DFT results

[r2SCAN] MAX-phase GaZr2C, single lutetium impurity atom: E_sol(Lu_Zr) = -0.36 eV, solution energy of Lu on the Zr site at saturation = 0.48 eV, Lu_Zr defect relaxation volume ΔV_rel = 3.4 Å³